Calculated properties

At the HSE06 ΔSCF on r²SCAN geometries level, an O atom (neighbours Ga at 1.87 Å (which has 4 O), Ga at 2.04 Å (4 O), In at 2.16 Å (4 O); 1.81 Å from the defect) at an O vacancy (charge +2; the missing O was bonded to 3 In and 1 Ga; nearest metals Ga at 2.1 Å, In at 2.3 Å, In at 2.6 Å, In at 2.6 Å and Ga at 3.3 Å) in low-density a-InGaZnO4 (ρ = 5.53 g/cm³) (remark: not checked against measurements; a learned potential made the glass; includes a lasting rearrangement of the glass; without the cell's charged background, about 0.2 eV higher per unit of positive charge) shows a XPS chemical shift ΔE_b of the O 1s level relative to its mean in the defect-free film of 0.86 eV.